DFT (r2SCAN) gives hexagonal NiCu6In in P-6m2 (on the lattice of AuCu6In) a mean distance to the nearest neighbour of 2.598 Å and a mean distance from the Ni site to its 12 nearest neighbours of 2.661 Å.
hybrid DFT (HSE06) gives orthorhombic Ag2GeS3 in Cmc2_1 (+2.4% biaxial strain in the (100) plane, other dimensions held) a mean distance to the nearest neighbour of 2.335 Å, a shortest distance from Ge to its first shell of neighbours of 2.183 Å and a longest distance from Ge to its first shell of neighbours of 2.380 Å.
DFT (r2SCAN) gives ScGe2 in Cmcm (+2.25% shear strain between [100] and [001]) a mean distance to the nearest neighbour of 2.659 Å, a shortest distance from Sc to its first shell of neighbours of 2.768 Å and a longest distance from Sc to its first shell of neighbours of 3.073 Å.
DFT (r2SCAN) predicts that tetragonal NiCuAl2 in P4/mmm (+2% biaxial strain in the (001) plane, other dimensions held) has a mean distance to the nearest neighbour of 2.531 Å, a shortest distance from Al to its first shell of neighbours of 2.511 Å and a longest distance from Al to its first shell of neighbours of 3.049 Å.
r2SCAN+D3(BJ) gives trigonal Ti4S4Se3Te in P3m1 (on the lattice of Hf4S4Se3Te) a mean distance to the nearest neighbour of 2.539 Å and a mean distance from the Ti site to its 6 nearest neighbours of 2.563 Å.
DFT (r2SCAN) gives monoclinic Ga8Si3GeO4 in C2 (+3% biaxial strain in the (100) plane, other dimensions held) a mean distance to the nearest neighbour of 2.188 Å, a shortest distance from Ga to its first shell of neighbours of 2.111 Å and a longest distance from Ga to its first shell of neighbours of 2.138 Å.
DFT (r2SCAN) gives tetragonal Hf5Te4 in I4/m (+1.5% shear strain between [001] and [100]) a mean distance to the nearest neighbour of 2.917 Å, a shortest distance from Hf to its first shell of neighbours of 2.895 Å and a longest distance from Hf to its first shell of neighbours of 3.785 Å.
DFT (r2SCAN) predicts that Zr2Al3Ga in Fmmm (remark: doubtful) has a mean distance to the nearest neighbour of 2.662 Å.